Computed values

Calculations on Se substituting for Cl (site 2 of 3) in RbCl3 (P-1) (1 in 18) with r2SCAN+D3(BJ)-ATM yield a net spin magnetization integrated over the cell of 1 Bohr magnetons and a highest spin moment of any atom of 0.453 Bohr magnetons.
With PET-MAD-S 1.6 (machine-learned potential), we obtain for ScAuSnS₂Se (Cmcm) a VRH shear modulus G of 19.58 GPa, a Young's modulus (Voigt–Reuss–Hill average) of 51.85 GPa, a νH of 0.324, a longitudinal sound speed in the polycrystalline material of 3.535 km/s, a polycrystalline shear wave velocity of 1.802 km/s and a Debye temperature derived from elastic moduli of 211.0 K.
Calculations on the (100) surface plane of Hf₂MoSi₂ (P4/mbm) (13.2 Å film) with r2SCAN yield a work function of 4.12 eV.
With LDA, we obtain for ZrSnS₄ (C2/c) a directional harmonic mean hole mass ⟨1/mh*⟩⁻¹ of 0.992 mₑ.
Calculations on a (110) surface slab of GaSnBi (about 12 Å thick, with Al for the outermost Ga) with PBEsol (remark: doubtful) yield a density of states within about 0.2 eV of the Fermi energy of 0.474 states/eV per atom.
Calculations on Ga5NP2As2 (Imm2) with r2SCAN yield a lattice parameter along the a axis of 3.787 Å, a lattice parameter b of 18.97 Å and a c of 5.312 Å.
Calculations on the (010) surface plane of CuCdAlS₃ (Cm) (7.6 Å film) with HISS yield an ionisation energy of 6.64 eV.
Calculations on a substitutional silver impurity at the calcium site (Ag_Ca) in CaMnC₂O₆ (R3̄) (1 in 4) with PBEsol yield an energy of substitution of 6.58 eV.
Calculations on Ta₂Mo₉ (P1̄) with r2SCAN yield a lattice parameter along the a axis of 3.169 Å, a lattice parameter b of 7.103 Å, a c of 8.255 Å, a crystal density of 11.56 g/cm³, an avg. NN distance rNN of 2.724 Å and a minimum interatomic distance of 2.710 Å.
With r2SCAN, we obtain for a neutral Bi vacancy (next to 3 Ca and 4 Zn) in Ca2Zn2Bi3 (P-1) (28-atom cell, from the pure elements) a defect formation enthalpy ΔHf of 1.75 eV.
With r2SCAN, we obtain for Ba substituting for Rb in RbCuO2 (C2/c) (1 in 8) (remark: doubtful) an energy of substitution of -2.59 eV.
With PBEsol+D3, we obtain for the (010) surface plane of K₂PbSeTe (P2₁/m) (6.8 Å film) an ionisation energy of 3.84 eV.
Calculations on the (101) surface of SrBe2P2 (I4/mmm) (10.5 Å film) with PBEsol yield an ionisation energy of 4.87 eV.
With r2SCAN, we obtain for KLiCu2Br4 (I222) a lattice parameter along the a axis of 6.786 Å, a lattice parameter b of 7.833 Å and a c of 8.382 Å.
With PBEsol, we obtain for Zr₂GeSiO₈ (P2/m) a mean clamped-ion dielectric constant of 4.767 and an isotropically averaged refractive index n(λ → ∞) of 2.183.
With LDA, we obtain for a neutral Al-on-Cr antisite in Mn2Cr3AlSe8 (R-3m) (28-atom cell) a net spin magnetization integrated over the cell of 35 Bohr magnetons and a highest spin moment of any atom of 4.587 Bohr magnetons.
With PET-OMat-S (machine-learned potential), we obtain for ScCoH₃ (Cmcm) a volume per atom of 7.8 A^3/atom.
With LDA, we obtain for the (010) surface plane of double perovskite Ca₂ScSbO₆ (5.6 Å film) a CBM depth below vacuum of 3.00 eV.
Calculations on Ca₃MgC₆ (Pm) with PET-MAD-S 1.6 (machine-learned potential) yield an E_f of -0.21 eV per atom.
With HSE06, we obtain for the (100) surface of CoNi4Cu5 (C2/m) (12.4 Å film) a density of states within about 0.2 eV of the Fermi energy of 0.226 states/eV per atom, a spin polarization near the Fermi level of 8.63 % and a highest spin moment of any atom of 2.005 Bohr magnetons.
With r2SCAN+rVV10, we obtain for a substitutional iron impurity at the zinc site (Fe_Zn) in kesterite-type Cu₂ZnSnS₄ (1 in 4) a net spin magnetization integrated over the cell of 4 Bohr magnetons and a highest spin moment of any atom of 3.300 Bohr magnetons.
Calculations on Pb substituting for In (site 3 of 7) in In7N3P3As (Cm) (1 in 14) with optB88-vdW yield a density of states within about 0.4 eV of the Fermi energy of 0.134 states/eV per atom.
With PBEsol, we obtain for CsMgZn₃P₃ (Pmm2) a volume per atom of 21.5 A^3/atom.
With r2SCAN, we obtain for a substitutional selenium impurity at the oxygen site (Se_O) in ScOF (P4₁2₁2) (1 in 16) an energy of substitution of 5.12 eV.
With PBEsol, we obtain for the (100) surface of TiAl2 (Pmmn) (6.2 Å film) a surface energy per unit area of 1.55 J/m2.
Calculations on a substitutional iron impurity at the copper site (Fe_Cu) (next to 3 Ag and 9 Cu) in Ag₃Cu₂ (R3̄m) (1 in 16) with MACE-MPA-0 (machine-learned potential) yield an energy of substitution of 0.82 eV.
Calculations on La₂AsSb (C2/m) with SevenNet-l3i5 (machine-learned potential) yield a volume per atom of 32.4 A^3/atom.
Calculations on a substitutional aluminum impurity at the germanium site (Al_Ge) in NiIn₂GeO₆ (R3) (1 in 4) with HISS yield a theoretical largest gap near EF of 3.640 eV, a theoretical HOMO-LUMO gap of 0.000 eV, a net spin magnetization integrated over the cell of 7 Bohr magnetons and a highest spin moment of any atom of 1.770 Bohr magnetons.
Calculations on a substitutional germanium impurity at the tin site (Ge_Sn) in SrSnO₃ (Imma) (1 in 6) with r2SCAN+rVV10 (remark: doubtful: it includes the strain energy of another functional's geometry) yield an energy of substitution of 0.42 eV.
With Stillinger-Weber (force field), we obtain for Cd₃Hg₂S₄Se (I4̄m2) a wavenumber of the lowest-lying optical phonon at the Brillouin zone centre (negative if imaginary) of 49.25 cm^-1.
Calculations on SrAg₄Ge₂ (P2/m) with HSE06 yield a density of states within about 0.4 eV of the Fermi energy of 0.281 states/eV per atom.
With TPSSh, we obtain for a zinc atom occupying a boron lattice site (site 2 of 2) in β-calcium tetraborate (1 in 16) a theoretical largest gap near EF of 5.816 eV, a theoretical HOMO-LUMO gap of 1.373 eV, a net spin magnetization integrated over the cell of 1 Bohr magnetons and a highest spin moment of any atom of 0.359 Bohr magnetons.